Compound; Space group; System; Theory; Cell volume per atom [Å^3/atom]
Ga₄S₃Se₅Tl₄; #156; -1% isotropic strain within the (0001) plane; DFT-LDA; 24.8
GaN₄Sc₃; #74; -; GGA-PBE; 11.2
O₆SnSr₂Zr; #38; -; MACE-MPA-0 (machine-learned potential); 14.3
TaNbS5; P2/m; -; MACE-MPA-0 (machine-learned potential); 26.5
cubic pyrochlore O₇Pb₂Ta₂; -; P = 12 GPa; GGA-PBE; 13.4
CdHgSeTe; #160; -0.5% uniaxial strain parallel to [0001]; GGA-PBEsol; 31.5
Pd₁₂SbSn₃; #25; -; r²SCAN; 16.1
TiSn3S8; R-3m; +1.5% biaxial strain in the (0001) plane; GGA-PBEsol; 22.7